DFT results

## gaseous In(SiCl3)Cl2⁻, doublet, anion of: dichloro(trichlorosilyl)indium
ωB97X-D3(BJ) results
Hirshfeld charge on the In atom: 0.17 e
Hirshfeld charge on the trichlorosilyl ligand: -0.37 e
Hirshfeld charge on each lone Cl on the central In: -0.40 e
Hirshfeld spin population on the In atom: 0.66
Hirshfeld spin population on the trichlorosilyl ligand: 0.19
Hirshfeld spin population on each lone Cl on the central In: 0.08

## polar orthorhombic (Pca21) ZrO$_{2}$, (001)-oriented film under +2% epitaxial (biaxial) strain, coherent polarization switching through the tetragonal phase
RPA@r2SCAN on r2SCAN+rVV10 geometries results
remark: not checked against measurements
switching barrier: 47.7 meV per formula unit